crystal, space group, system, method, remark, result
TaGeSi, P3212, "(0001) surface, 11.2 Å film", PBE, doubtful, density of states within about 0.2 eV of the Fermi level 0.669 states/eV per atom
(110) Fe₂PtNi surface, No. 47, film thickness 6.4 Å, PBE, -, density of states within about 0.2 eV of the Fermi level 0.810 states/eV per atom; spin polarisation near the Fermi level -67.32 %; largest spin moment on one atom 3.037 μB